Simulation summary

ωB97M-V//r2SCAN+rVV10 gives the reaction (O)2Al(OiPr)* + H2O → (O)2Al(OH)* + iPrOH (co-reactant's ligand exchange; following O-H* + AlMe2(OiPr) → O-AlMe(OiPr)* + CH4 and then O-H* + O-AlMe(OiPr)* → (O)2Al(OiPr)* + CH4; the grafted Al is bonded to two O and one OH of the surface) on hydroxylated α-Al<sub>2</sub>O<sub>3</sub>(0001) with 15.3 bridging OH/nm² (1.37 nm² cell) (remark: not checked against measurements) an adsorption energy before reaction (negative if bound) of -0.74 eV, a reaction energy (from the separated reactants to the separated products) of 0.17 eV, a reaction energy (from the separated reactants to the adsorbed products, before desorption) of 0.00 eV and a desorption energy of the gaseous product of 0.18 eV.
optB88-vdW//rev-vdW-DF2 predicts that AlBr<sub>2</sub>* → AlBr* + Br* on Mo(110) (remark: this method puts whole depositions too far uphill) has a reaction energy (each species adsorbed separately) of -0.77 eV.
r2SCAN+rVV10 gives one CO2 molecule in borosilicate glass with four B to 15 Si (modelled as Si30B8O72) (at one cell's bottleneck, in a ring of 8 Si, 2 B and 10 O atoms, centred 1.78 Å from the nearest atom of the undisturbed glass, closest contact C to O 2.39 Å, at the transition state) (remark: the glass is a bond-switching model) a Bader charge of the molecule of -0.03 e, a longest bond length in the molecule of 1.171 Å, a largest displacement of an atom of the glass of 0.81 Å and a strain energy of the glass of 0.66 eV.
a mean-field microkinetic model on optB88-vdW//rev-vdW-DF2 (worse than guessing on published processes) predicts that thermal ALD of Ir on Ir(100) from Ir(EtCp)(cod), then O3 (doses: 10 Pa for 2 s then 100 Pa for 10 s, with 5 s purges, cod: 1,5-cyclooctadiene) (remark: this model missed its lab check; the model has no sink for the precursor's carbon, so any that stays limits growth; self-limited growth) has a net Ir growth per cycle (300 °C) of 1.8 atoms/nm².
HSE06 on r2SCAN geometries predicts that an O atom (bonded to 3 Ga and 1 Zn at 1.90 to 2.29 Å) in a-Ga-Zn-O (cation ratio Ga:Zn = 5:1) (defect-free, quenched sample 7) (remark: such values missed their lab check; a learned potential made the glass) has a quadrupole coupling C_Q of ¹⁷O of -3.74 MHz.
HSE06 on r2SCAN geometries gives an H atom (neighbours In at 1.82 Å (which has 4 O), In at 1.82 Å (2 O); nearest O at 2.45 and 2.66 Å) at an O vacancy holding one H (charge -1; as H on metal; the missing O was bonded to 3 In; nearest metals In at 1.4 Å, In at 2.2 Å, In at 2.6 Å, In at 3.6 Å and Ga at 3.8 Å) in a-InGaZnO (In:Ga:Zn = 4:1:1) (remark: such values missed their lab check, which had only other elements; a learned potential made the glass; metals trap two of the electrons, and in HSE06 such forms are almost never as stable as charge +1; includes a lasting rearrangement of the glass) a quadrupole coupling C_Q of ²H of 0.083 MHz and a field-gradient asymmetry η of 0.17.
RPBE on r2SCAN geometries predicts that interstitial Sn in RhSi (Pnma) (remark: not checked against measurements; it pushes an atom of Si off its site) has a solution energy (against bulk Sn) of 3.23 eV.
rev-vdW-DF2 predicts that an ordered monolayer of the silanetriol C8H20O3Si (O-H* + R-Si(OH)3 → O-Si(OH)2R* + H2O, R = octyl) on hydroxylated monoclinic ZrO2(-111), with 4.5 bridging OH per nm² (4.51 molecules per nm², 2 per cell) (remark: this kind of calculation missed its lab check; such changes were mostly too negative; the silanes aren't cross-linked; includes a rearrangement of the surface) has a change in work function on coating (the step in the vacuum level, with no band bending) of 0.00 eV.
HSE06 ΔSCF on r2SCAN+rVV10 geometries predicts that a Si atom (in Cl5Si2; bonded to 3 Cl and Si, and to O of the surface) of the adsorbed product of the step O-H* + Si2Cl6 → O-Si(SiCl3)Cl2* + HCl (SiCl3 = trichlorosilyl) on hydroxylated (0001) surface of hexagonal La<sub>2</sub>O<sub>3</sub> with 10.0 OH groups per nm² (coverage 0.83 per nm²) (remark: its lab check passed, but had no case like this; one of several forms of this termination; the surface is metastable, as it has a lower form; the product may have lower forms; a little less sure, as it converged slowly) has a core-level Si 2p3/2 binding energy (from the vacuum level of the adsorbate-free surface, calibrated to one measured line) of 106.23 eV.
ωB97M-V/SMD//B3LYP-D4 predicts that the intermediate in the aqueous oxidation of the Si-H bond of SiH(SiH3)2-H (a cluster model of silicon) by HO2⁻ (no further explicit waters, etchant at 1 mol/L, multistep oxidation; at this point: adduct) has a Si-H Wiberg bond order (bond to the leaving group) of 0.73, an intrinsic atomic orbital charge on the central Si of 0.42 e, an intrinsic atomic orbital charge on the leaving H of -0.30 e and a Si-O Wiberg bond order (new bond) of 0.38.
r2SCAN+rVV10 gives the etch step (*Ge)(*GeH)GeF2 + HF(g) + HF(g) → (*GeH)GeF3 + *GeH + HF(g) (HF breaking the Ge-Ge back bond, with a second HF as the proton's relay; once the site has reacted with 1 HF) on Ge(110), with one H on each top Ge atom (1.36 nm² cell) a change in the cell's outward dipole (after the step, with any gaseous product gone, from the surface before the step) of -0.38 e Å.
PBEsol on r2SCAN geometries gives Sn<sub>i</sub> in TaC (Fm-3m) (remark: not checked against measurements; it pushes an atom of C off its site) a solution energy (against bulk Sn) of 12.85 eV.
HSE06 hybrid DFT predicts that Si on Hf's site next to Ti on Hf's site in HfO2 (Pca21) (charge +1, spin 1/2, about C1 symmetry, nucleus: Ti with 6 O at 1.84 to 2.24 Å, part of the defect, 5.13 Å from the atom with the most spin) (remark: transition-metal guests' couplings missed their lab check; a lower, rearranged state exists; the electron may be partly the host's own) has a principal ⁴⁷Ti hyperfine value (smallest in size) of 0.05 MHz, a principal ⁴⁷Ti hyperfine value (middle in size) of 0.05 MHz, a principal ⁴⁷Ti hyperfine value (largest in size) of -0.06 MHz and a core-polarization part of the isotropic ⁴⁷Ti hyperfine coupling of -0.01 MHz.
transition-state theory on RPBE//r2SCAN+rVV10 gives the etch step (*N)HfF3 + HF(g) + H2O(g) → *NH + HfF4(g) + H2O(g) (HF breaking the last Hf-N back bond, with H2O as the proton's relay; once the site has reacted with 2 HF; Hf in place of the reacting Si atom; the site also has a dative bond to *NH2) on NH<sub>2</sub>/NH-terminated β-Si<sub>3</sub>N<sub>4</sub>(0001) (6.0 NH<sub>2</sub>/nm², 6.0 NH/nm²) (1.50 nm² cell) (remark: r2SCAN+rVV10 missed its lab check on barriers; a higher saddle may lie on the way) a log10 of the rate constant of crossing the barrier in s⁻¹ (from the adsorbed state, 25 °C) of -8.5, a log10 of the rate constant of crossing the barrier in s⁻¹ (from the adsorbed state, 250 °C) of 0.3 and a log10 of the rate constant of crossing the barrier in s⁻¹ (from the adsorbed state, 600 °C) of 5.0.
PBEsol ΔSCF on r2SCAN+rVV10 geometries gives a C atom (in C5H2F5O2; bonded to 3 F and C) of reacted hexafluoroacetylacetone (enol) (split into C5H2F5O2 (on Al and N) and F (on Al)) on bare AlN(10-10) (coverage 1.08 per nm²) (remark: its lab check passed, but had no case like this; other products may be lower; less sure, as electrons probably drifted into a level that the hole pulls down) a core-level C 1s binding energy (from the vacuum level of the adsorbate-free surface, calibrated to one measured line) of 297.10 eV.
GGA-PBEsol gives antipolar orthorhombic (Pbca) HfO2 with Sc on 12.5% of the cation sites and Mo on 6.25% of the cation sites (stress-free, one quasi-random Hf26Sc4Mo2O64 cell) (remark: not checked against measurements) a shortest edge of the pseudocubic cell of 4.978 Å, a middle edge of the pseudocubic cell of 5.034 Å and a longest edge of the pseudocubic cell of 5.205 Å.